DFT results

r²SCAN gives KNaCdSnS4 [I-4] (+2.25% shear strain between [100] and [001]) a theoretical energy gap of 2.49 eV.